Computed values

formula; space group; case; method; remark; result
W8SiGe3; P422; -; HSE06; -; "density of states within about 0.4 eV of the Fermi level 0.520 states/eV per atom; shear modulus (Hill average) 94.53 GPa; Young's modulus (Hill average) 255.2 GPa; elastic constant C11 385.0 GPa; elastic constant C12 276.5 GPa; elastic constant C13 204.7 GPa"
WN (tungsten mononitride); #186; -; HISS+SOC; -; density of states within about 0.4 eV of the Fermi level 0.240 states/eV per atom
Ba2Ag2S3O; #69; -; PBEsol; -; "density of states within about 0.4 eV of the Fermi level 0.358 states/eV per atom; shear modulus (Hill average) 28.27 GPa; Young's modulus (Hill average) 73.29 GPa; highest zone-centre vibration of the computed cell 390.2 cm⁻¹; Poisson's ratio (Hill average) 0.296; longitudinal speed of sound in a polycrystal 4.250 km/s"
LaMo5; P4/mmm; -; LDA; -; density of states within about 0.4 eV of the Fermi level 1.020 states/eV per atom
Cu3SbTe3S; #160; -; r2SCAN; -; "density of states within about 0.4 eV of the Fermi level 0.476 states/eV per atom; highest zone-centre vibration of the computed cell 278.8 cm⁻¹; energy of mixing from Cu3SbS4 and Cu3SbTe4 in the P-43m structure 29.89 meV/atom"
CaHfNb2B8; Immm; -; r2SCAN; -; density of states within about 0.4 eV of the Fermi level 0.151 states/eV per atom
hafnium molybdenum tin sulfide HfMoSn2S8; #12; +1.5% (010) biaxial strain, out-of-plane dimension fixed; HSE06; -; "density of states within about 0.4 eV of the Fermi level 0.211 states/eV per atom; energy relative to the unstrained cell 3.487 meV/atom; mean in-plane stress, positive in tension 1.582 GPa"
Ti2CuAl8 intermetallic; #123; -; PBEsol; -; "density of states within about 0.4 eV of the Fermi level 0.504 states/eV per atom; shear modulus (Hill average) 58.73 GPa; Young's modulus (Hill average) 149.4 GPa; elastic constant C11 192.2 GPa; elastic constant C12 49.02 GPa; elastic constant C13 84.03 GPa"
ordered TiSi0.75Ge0.25; #8; -; LDA; -; "density of states within about 0.4 eV of the Fermi level 0.446 states/eV per atom; energy of mixing from TiSi and TiGe in the Cmcm structure 6.448 meV/atom"
TaMo5 intermetallic; #10; -; MS-B86bl; -; density of states within about 0.4 eV of the Fermi level 0.512 states/eV per atom
ordered V3Mo0.5W1.5; #38; -; r2SCAN; -; "density of states within about 0.4 eV of the Fermi level 1.028 states/eV per atom; highest zone-centre vibration of the computed cell 301.0 cm⁻¹; energy of mixing from V3W2 and V3Mo2 in the I4/mmm structure 1.155 meV/atom"
RhTeS2; C2/m; -; HISS; -; density of states within about 0.4 eV of the Fermi level 0.223 states/eV per atom
VTa2Nb2 intermetallic; #2; -; r2SCAN; -; density of states within about 0.4 eV of the Fermi level 1.363 states/eV per atom
CrCo2Ga intermetallic; #139; -; HSE06; -; "density of states within about 0.4 eV of the Fermi level 0.365 states/eV per atom; spin polarisation near the Fermi level 32.19 %; largest spin moment on one atom 3.387 μB"
Zr4TiNbN6; P3m1; -; HSE06; -; density of states within about 0.4 eV of the Fermi level 0.317 states/eV per atom
V4Rh4Zn3In intermetallic; #107; -; optPBE-vdW; doubtful: it relaxed to a cell whose proportions differ from the given one's by over 8%; "density of states within about 0.4 eV of the Fermi level 0.828 states/eV per atom; energy of mixing from VRhZn and VRhIn in the P4/nmm structure 27.15 meV/atom"
Nb8CuAg3 intermetallic; #107; -; LDA; -; density of states within about 0.4 eV of the Fermi level 0.846 states/eV per atom
hafnium tantalum tungsten silicide Hf4TaW3Si4; #121; -2.25% biaxial strain parallel to (001); optB88-vdW; doubtful; density of states within about 0.4 eV of the Fermi level 0.433 states/eV per atom
In2NSb; #156; -; LDA; doubtful; density of states within about 0.4 eV of the Fermi level 0.383 states/eV per atom
ScIrCoAl intermetallic; #119; -; vdW-DF3-opt1; -; density of states within about 0.4 eV of the Fermi level 0.325 states/eV per atom
Co3Ni; Pm-3m; -; PBEsol; -; "density of states within about 0.4 eV of the Fermi level 1.065 states/eV per atom; spin polarisation near the Fermi level -62.88 %; largest spin moment on one atom 1.685 μB"
TaNb3Au intermetallic; #65; -; LDA; -; density of states within about 0.4 eV of the Fermi level 0.957 states/eV per atom
Pt3Pd3Ag3In2Si; #35; -; PBEsol; -; density of states within about 0.4 eV of the Fermi level 0.332 states/eV per atom
HgBe3S2Te2; #8; -; LDA; -; density of states within about 0.4 eV of the Fermi level 0.169 states/eV per atom
Sm2Rh6BC; #225; -; HISS; -; "density of states within about 0.4 eV of the Fermi level 0.973 states/eV per atom; spin polarisation near the Fermi level 91.56 %; largest spin moment on one atom 5.245 μB"
La2Ir2Pd intermetallic; #12; -; r2SCAN; -; "density of states within about 0.4 eV of the Fermi level 0.545 states/eV per atom; highest zone-centre vibration of the computed cell 184.1 cm⁻¹"
Fe2NiPd; C2/m; -; LDA; -; "density of states within about 0.4 eV of the Fermi level 0.890 states/eV per atom; spin polarisation near the Fermi level -35.60 %; largest spin moment on one atom 2.611 μB"
tantalum hafnium vanadium carbide Ta3HfV2C6; #99; -; HSE06; -; density of states within about 0.4 eV of the Fermi level 0.345 states/eV per atom
RuPtAl2; P4/mmm; -; WC; -; density of states within about 0.4 eV of the Fermi level 0.204 states/eV per atom
ordered Hf0.5Ti0.5Te3; #6; -; vdW-DF3-opt1; -; "density of states within about 0.4 eV of the Fermi level 0.374 states/eV per atom; energy of mixing from HfTe3 and TiTe3 in the P21/m structure 5.199 meV/atom"
magnesium iron oxide MgFe2O3; #12; -; PBEsol; not the ground state; "density of states within about 0.4 eV of the Fermi level 0.585 states/eV per atom; highest zone-centre vibration of the computed cell 485.6 cm⁻¹; largest spin moment on one atom 3.312 μB"
MgNi2Al; P4/mmm; -; r2SCAN; -; density of states within about 0.4 eV of the Fermi level 0.486 states/eV per atom